DFT results

Compound, Case, Functional, Remark, ¹⁷O QCC (C_Q) [MHz]
"InGaZnO4 (amorphous, low density, 4.75 g/cm³)", "O atom (bonded to 1 In, 1 Ga and 1 Zn; 2.75 Å from the defect) at interstitial H (charge -1; as a hydroxyl; nearest metals Zn at 2.6 Å, In at 2.7 Å, Ga at 2.7 Å, Zn at 2.8 Å and Ga at 2.9 Å)", HSE06 on r2SCAN geometries, "such values missed their lab check; a learned potential made the glass; metals trap two of the electrons, and in HSE06 such forms are almost never as stable as charge +1; includes a lasting rearrangement of the glass", 4.54